First-principles data

r2SCAN+U and HSE06 gives SrNiP2O7 (P21/c, #14) a static ε_r of 7.
r²SCAN predicts that BaZnO2 (barium zincate) (Pna21, #33) (remark: has imaginary modes) has a static ε_r of 12.
PBEsol+U gives EuMnSbF (P4/nmm, #129) a static ε_r of 16.
r²SCAN gives MgP2O6 (magnesium metaphosphate) (C2/c, #15) a static ε_r of 6.